Calculated properties

Compound  Symmetry  System  Method  Remark  Result
monoclinic TlHfSe₂Cl (010) surface  P2₁/m  11.3 Å thick  hybrid DFT (HSE06)  -  mean nearest-neighbour distance 2.577 Å; geometric slab thickness excluding atomic radii 12.50 Å; minimum atomic pair distance r_min 2.341 Å
orthorhombic Sc₂Se (100) surface  Pnma  7.2 Å thick  DFT (r2SCAN)  -  mean nearest-neighbour distance 2.709 Å; geometric slab thickness excluding atomic radii 6.213 Å; minimum atomic pair distance r_min 2.661 Å
orthorhombic AuSn (001) surface  Pnma  8.3 Å thick  DFT-PBEsol  -  mean nearest-neighbour distance 2.780 Å; geometric slab thickness excluding atomic radii 5.934 Å; minimum atomic pair distance r_min 2.753 Å
tetragonal YNbSi (100) surface  P4/nmm  5.9 Å thick  DFT (r2SCAN)  -  mean nearest-neighbour distance 2.759 Å; geometric slab thickness excluding atomic radii 4.021 Å; minimum atomic pair distance r_min 2.657 Å
rock-salt CeN (110) surface  -  8.8 Å thick  DFT (r2SCAN)  -  mean nearest-neighbour distance 2.363 Å; geometric slab thickness excluding atomic radii 7.049 Å; minimum atomic pair distance r_min 2.301 Å
Cs2GeI4  I4/mmm  (100) surface, 8.7 Å film  hybrid DFT (HSE06)  -  mean nearest-neighbour distance 3.228 Å; geometric slab thickness excluding atomic radii 6.348 Å; minimum atomic pair distance r_min 2.818 Å
orthorhombic Co₂Pd₂Ni₃ (100) surface  Imm2  3.9 Å thick  DFT (r2SCAN)  -  mean nearest-neighbour distance 2.398 Å; geometric slab thickness excluding atomic radii 2.732 Å; minimum atomic pair distance r_min 2.272 Å
tetragonal ZrTi₂Nb₂N₅ (110) surface  I4mm  8.7 Å thick  DFT (r2SCAN)  -  mean nearest-neighbour distance 2.104 Å; geometric slab thickness excluding atomic radii 7.135 Å; minimum atomic pair distance r_min 1.955 Å
orthorhombic Sc₇Rh₂Se₂ (010) surface  Imm2  21.0 Å thick  DFT (r2SCAN)  -  mean nearest-neighbour distance 2.664 Å; geometric slab thickness excluding atomic radii 19.50 Å; minimum atomic pair distance r_min 2.512 Å
Ti2Co2Pd  P4/mbm  (101) surface, 5.3 Å film  DFT (r2SCAN)  -  mean nearest-neighbour distance 2.373 Å; geometric slab thickness excluding atomic radii 4.662 Å; minimum atomic pair distance r_min 2.236 Å
monoclinic La₃IrPt (100) surface  C2/m  14.2 Å thick  DFT (r2SCAN)  -  mean nearest-neighbour distance 2.844 Å; geometric slab thickness excluding atomic radii 13.28 Å; minimum atomic pair distance r_min 2.792 Å
monoclinic Ga₂SSeTe (010) surface  Cc  6.9 Å thick  DFT (r2SCAN)  -  mean nearest-neighbour distance 2.341 Å; geometric slab thickness excluding atomic radii 6.929 Å; minimum atomic pair distance r_min 2.096 Å
monoclinic ordered PbS₀.₇₅Se₀.₂₅ (001) surface  P2₁/m  11.9 Å thick  hybrid DFT (HSE06)  -  mean nearest-neighbour distance 2.734 Å; geometric slab thickness excluding atomic radii 9.003 Å; minimum atomic pair distance r_min 2.698 Å
trigonal PdCo₂NiGe₂ (112̄0) surface  P3m1  8.0 Å thick  DFT-PBEsol  -  mean nearest-neighbour distance 2.382 Å; geometric slab thickness excluding atomic radii 6.191 Å; minimum atomic pair distance r_min 2.281 Å
orthorhombic Sn₂Se₃ (001) surface  Pnma  14.3 Å thick  DFT (r2SCAN)  -  mean nearest-neighbour distance 2.705 Å; geometric slab thickness excluding atomic radii 13.77 Å; minimum atomic pair distance r_min 2.662 Å
V2Sn  I4/mmm  (101) surface, 12.1 Å film  DFT (r2SCAN)  -  mean nearest-neighbour distance 2.560 Å; geometric slab thickness excluding atomic radii 10.60 Å; minimum atomic pair distance r_min 2.398 Å
tetragonal Ti₂RuSi₂ (100) surface  P4/mbm  12.3 Å thick  DFT (r2SCAN)  -  mean nearest-neighbour distance 2.464 Å; geometric slab thickness excluding atomic radii 11.22 Å; minimum atomic pair distance r_min 2.380 Å
Mg3AgCu2  P4/mmm  (110) surface, 8.8 Å film  DFT (r2SCAN)  -  mean nearest-neighbour distance 2.649 Å; geometric slab thickness excluding atomic radii 7.549 Å; minimum atomic pair distance r_min 2.587 Å
monoclinic RuPSe (010) surface  P2₁/c  11.8 Å thick  DFT (r2SCAN)  -  mean nearest-neighbour distance 2.340 Å; geometric slab thickness excluding atomic radii 10.51 Å; minimum atomic pair distance r_min 2.269 Å
tetragonal LiZnPO₄ (100) surface  I4̄  11.8 Å thick  hybrid DFT (HSE06)  -  mean nearest-neighbour distance 1.643 Å; geometric slab thickness excluding atomic radii 11.28 Å; minimum atomic pair distance r_min 1.487 Å
SrCuO2  Cmcm  (100) surface, 5.4 Å film  DFT (r2SCAN)  -  mean nearest-neighbour distance 1.996 Å; geometric slab thickness excluding atomic radii 3.987 Å; minimum atomic pair distance r_min 1.861 Å
tetragonal Fe₈Sn (100) surface  I4/mmm  11.3 Å thick  DFT-PBEsol  doubtful  mean nearest-neighbour distance 2.328 Å; geometric slab thickness excluding atomic radii 10.60 Å; minimum atomic pair distance r_min 2.220 Å
VMoRu  P4/nmm  (100) surface, 6.0 Å film  DFT (r2SCAN)  -  mean nearest-neighbour distance 2.412 Å; geometric slab thickness excluding atomic radii 4.353 Å; minimum atomic pair distance r_min 2.295 Å
La₂PdGa₁₀  -  (101)-cut slab, ≈13-Å-thick layer with the outermost Ga substituted by Ge, indices in the ordered crystal's lattice basis  DFT-PBEsol  -  mean nearest-neighbour distance 2.628 Å; thickness excluding van der Waals radii 12.55 Å; nearest-neighbor distance between a substituted site and the rest of the film 2.507 Å